Calculated properties

K$_{2}$YBiS$_{4}$ (potassium yttrium bismuth sulfide) [P2/m] / r2SCAN / cell length a: 7.114 Å / lattice constant b: 4.083 Å / c-axis lattice parameter: 7.691 Å
Pd5Ni [P4/mmm], (110) surface, 7.7 Å film / PBEsol / γ$_{surf}$: 2.0 J/m²
MgRu$_{2}$Ge$_{2}$ (magnesium ruthenium germanide) [P4/mbm], neutral $\mathrm{Mg_{Ru}}$ center, 30-atom supercell, referenced to the pure elements / TM (remark: doubtful: it includes the strain energy of another functional's geometry) / E$_{f}$: 1.1 eV
Al7 As2 P5 [R3m], neutral $\mathrm{Al_{i}}$ center, 56-atom simulation cell / vdW-DF-cx (remark: doubtful: the moment doesn't fit the electron count, so bands are partly filled on this k-mesh) / total spin moment m$_{s}$ of the cell: 0.584 Bohr magnetons / maximum local spin moment: 0.014 Bohr magnetons
Ta$_{4}$Nb$_{3}$V intermetallic [P4/mmm], $\mathrm{Pb_{Nb}}$ center (14-fold site), 1 in every 12 substituted / r2SCAN / substitution energy: 0.5 eV
Sr$_{2}$Ag$_{2}$ZrS$_{5}$ (strontium silver zirconium sulfide) [C2/m], (010) surface plane, 3.9 Å slab / HSE06 / average nearest-neighbor distance ⟨d$_{NN}$⟩: 2.457 Å / distance between the top and bottom atomic planes of the slab: 3.121 Å / minimum distance between any two atoms: 2.341 Å
BaIrPtGa2 [P4/nmm], (100) surface, 10.9 Å film / r2SCAN+SOC / E$_{vac}$ − E$_{F}$: 3.4 eV
ordered Sn$_{0.375}$Ge$_{0.625}$Se$_{0.25}$Te$_{0.75}$ [Cm], neutral $\mathrm{v_{Sn}}$ center (site 3 of 3), 48-atom supercell, referenced to the pure elements / PBEsol / E$_{f}$: 0.8 eV